BEEF-vdW (Quantum ESPRESSO) gives the O/Ni(111) system at an applied strain of +5% (remark: may be unconverged) an adsorption-induced work-function shift ΔΦ at θ = 1/4 ML of 0.66 eV.